compound; space group; theory; calculated band gap [eV]
CaCu4SbAs; Cmmm, orthorhombic; PBEsol+SOC; 0.00
Mn2Au4Cu3; C2/m, monoclinic; hybrid DFT (HSE06); 0.00
GaBiTe; Pnma, orthorhombic; hybrid DFT (HSE06); 0.83
MgZr3Ir2NiGa2; Amm2, orthorhombic; HSE03+SOC; 0.00